According to ωB97X-D3(BJ), gaseous ScCl3(NHMe2)⁻ (doublet, anion of: trichloro(dimethylamine)scandium) has a Hirshfeld spin population on the dimethylamine ligand of 0.06.